* lead hafnium tin oxide Pb2HfSnO6 [P4/mmm, tetragonal]: PBEsol energy of formation -2.0 eV/atom
* magnesium nickel germanide Mg6Ni16Ge7 [Fm-3m, cubic]: PBE energy of formation -0.4 eV/atom
* ordered GaAs0.25Sb0.5P0.25 [Pm, monoclinic]: PET-OMat-S (machine-learned potential) energy of formation -0.2 eV/atom
* ordered InAs0.5Sb0.5 [P-4m2, tetragonal]: LDA energy of formation -0.1 eV/atom
* EuTl3Sb2As [P6_3/mmc, hexagonal]: PBE+U energy of formation -0.2 eV/atom
* IrPtAgAl intermetallic [P4mm, tetragonal]: SCAN (remark: doubtful: it includes the strain energy of another functional's geometry) energy of formation -0.3 eV/atom
* ordered Ba0.5Ca0.5ZrO3 [Cmmm, orthorhombic]: revPBE (remark: doubtful: it includes the strain energy of another functional's geometry) energy of formation -3.1 eV/atom
* Al3Sb2P [I-4m2]: PBE energy of formation -0.3 eV/atom
* HfMoSe2Te2 [P3m1, trigonal]: rVV10 energy of formation -0.5 eV/atom
* ordered In0.5Al1.5O3 [Cm, monoclinic]: PBE energy of formation -2.5 eV/atom
* MoAl5 [P6322]: PBEsol (remark: doubtful: it includes the strain energy of another functional's geometry) energy of formation -0.2 eV/atom
* Ti2PdZn intermetallic [P4/mmm, tetragonal]: PBEsol energy of formation -0.4 eV/atom